DFT results

Q: What does PET-MAD-S 1.6 (machine-learned potential) give for Hf5RhSb2 (I4/mcm, No. 140)?
A: The lowest optical phonon frequency at Γ (imaginary shown as negative) is 47.94 cm^-1.